First-principles data

Zr4Ni (P-1); r2SCAN; elastic constant C$_{45}$ 1.2 GPa; elastic constant C$_{46}$ -2.8 GPa; elastic constant C$_{56}$ 0.1 GPa
monoclinic Ni$_{5}$O$_{12}$Te$_{2}$ (C2); r²SCAN+U; T$_{N}$ 22 K; molecular-field ordering temperature 105 K; Curie–Weiss temperature -55 K; magnon band width 33 meV; fastest spin-wave speed 5.6 km/s
Rb$_{2}$Co(SeO$_{4}$)$_{2}$·6H$_{2}$O Tutton's salt; r²SCAN+U; elastic constant C$_{46}$ 0.2 GPa
monoclinic Al$_{2}$MgSe$_{2}$Te$_{2}$ (C2); r²SCAN+rVV10; Al 3p electron count per atom (filled states) 1.8; Te 5s electron count per atom (filled states) 1.7; occupied Te 5s band center relative to the valence band maximum -10.48 eV; Te 5p electron count per atom (filled states) 4.6; occupied Te 5p band center relative to the valence band maximum -1.78 eV; Se 4p electron count per atom (filled states) 4.8
triclinic C$_{3}$Ca$_{3}$Se (P1); r2SCAN; shear modulus 23.3 GPa; Young's modulus E 61.6 GPa; Poisson ratio 0.32; theoretical density 3.07 g/cm3; inverse volume compressibility 49.9 GPa; elastic anisotropy (universal index) 12
cubic GaGeIrRu (F$\bar{4}$3m); r2SCAN; absorption cross section per particle volume (C$_{abs}$/V) for a small sphere immersed in water, 400 to 700 nm 13 μm²/μm³; absorption cross section per particle volume (C$_{abs}$/V) for a small sphere immersed in water, 700 to 1350 nm 6.5 μm²/μm³
monoclinic C$_{10}$H$_{8}$F$_{3}$NO$_{3}$S (P2$_{1}$); r²SCAN+rVV10; [10$\bar{1}$] hole mass 9.7 m_0; hole effective mass along [010] 13 m_0; effective mass of holes at an angle of 6° to [101] 20 m_0
trigonal CaGaHSn (P3m1); r2SCAN; distance to the convex hull 24 meV per atom; cohesive energy per atom 3.09 eV atom⁻¹; theoretical density 4.70 g/cm3; formation energy with SOC -0.465 eV atom⁻¹